Task: estimate the HSE06 on r2SCAN geometries result for an In atom (with a share of the trapped electrons; neighbours O at 2.08, 2.22, 2.36 and 2.56 Å; nearest metal Zn at 3.11 Å; 2.16 Å from the defect) at interstitial H (charge -1; as a hydroxyl; nearest metals In at 2.2 Å, In at 2.5 Å, Zn at 2.5 Å, In at 2.9 Å and Zn at 3.2 Å) in amorphous ternary oxide containing indium and zinc in a mole ratio of 2 to 1 (remark: such values missed their lab check, which had only other elements; a learned potential made the glass; it may ionize in a larger cell; metals trap two of the electrons, and in HSE06 such forms are almost never as stable as charge +1).
Answer: quadrupole coupling C_Q of ¹¹⁵In -355 MHz and field-gradient asymmetry η 0.41

Q: What does HSE06 on r2SCAN geometries give for an In atom (bonded to 5 O; 3.00 Å from the defect) at an O vacancy with one H 2.3 Å away (charge -1; as H on metal; the missing O was bonded to 1 In and 2 Zn; the metals nearest to the vacant site are Zn at 1.5 Å, Zn at 1.6 Å, In at 1.8 Å, In at 3.0 Å and In at 3.7 Å) in amorphous ternary oxide containing indium and zinc in a mole ratio of 5 to 1 (remark: such values missed their lab check, which had only other elements; a learned potential made the glass; it may ionize in a larger cell; metals trap two of the electrons, and in HSE06 such forms are almost never as stable as charge +1)?
A: The quadrupole coupling C_Q of ¹¹⁵In is 136 MHz.

Task: estimate the LAK on r2SCAN geometries result for an In atom (bonded to 5 O; to 6 O without the defect; 2.92 Å from the defect) at interstitial H (charge -1; as H on metal; nearest metals Ga at 1.6 Å, Ga at 2.9 Å, In at 2.9 Å, In at 3.0 Å and Ga at 3.2 Å) in amorphous ternary oxide containing indium and gallium in a mole ratio of 3 to 1 (remark: such values missed their lab check, which had only other elements; a learned potential made the glass; usually not the lowest form at this charge).
Answer: quadrupole coupling C_Q of ¹¹⁵In -183 MHz

Task: estimate the r2SCAN with semicore states result for an In atom (bonded to 5 O at 2.02 to 2.28 Å) in amorphous ternary oxide containing indium and gallium in a mole ratio of 2 to 1 (defect-free quenched configuration #6) (remark: such values missed their lab check, which had only other elements; a learned potential made the glass).
Answer: quadrupole coupling C_Q of ¹¹⁵In -107 MHz

Q: What does r2SCAN with semicore states give for an In atom (bonded to 5 O at 2.02 to 2.20 Å) in a-InGaZnO4 cooled at a rate of 3 × 10¹² K/s (defect-free quenched configuration #6) (remark: such values missed their lab check, which had only other elements; a learned potential made the glass; the sign means little, as η is near 1)?
A: The quadrupole coupling C_Q of ¹¹⁵In is -99 MHz.

Task: estimate the LAK on r2SCAN geometries result for an In atom (bonded to 6 O; to 5 O without the defect; 3.12 Å from the defect) at an O vacancy holding two H (charge +2; as one H on metal and a hydroxyl; the missing O was bonded to 4 In; nearest metals In at 2.1 Å, In at 2.5 Å, In at 2.6 Å, In at 3.1 Å and In at 3.7 Å) in non-crystalline In–Ga–Zn oxide with [In]:[Ga]:[Zn] = 3:1:1 (remark: such values missed their lab check, which had only other elements; a learned potential made the glass).
Answer: quadrupole coupling C_Q of ¹¹⁵In -268 MHz

Task: estimate the LAK on r2SCAN geometries result for an In atom (bonded to 6 O; 3.93 Å from the defect) at interstitial H (charge -1; as a hydroxyl; nearest metals Zn at 2.5 Å, Zn at 2.5 Å, Zn at 2.5 Å, Zn at 2.6 Å and Zn at 3.1 Å) in amorphous ternary oxide containing indium and zinc in a mole ratio of 1 to 5 (remark: such values missed their lab check, which had only other elements; a learned potential made the glass; it may ionize in a larger cell; metals trap two of the electrons, and in HSE06 such forms are almost never as stable as charge +1).
Answer: quadrupole coupling C_Q of ¹¹⁵In 162 MHz

Q: What does HSE06 on r2SCAN geometries give for an In atom (bonded to 6 O; 2.14 Å from the defect) at an O vacancy (charge 0; the missing O was bonded to 3 In; nearest metals In at 2.1 Å, In at 2.2 Å, In at 2.8 Å, In at 3.6 Å and In at 3.6 Å) in non-crystalline In–Ga–Zn oxide with [In]:[Ga]:[Zn] = 10:1:1 (remark: such values missed their lab check, which had only other elements; a learned potential made the glass; it may ionize in a larger cell; includes a lasting rearrangement of the glass)?
A: The quadrupole coupling C_Q of ¹¹⁵In is -271 MHz.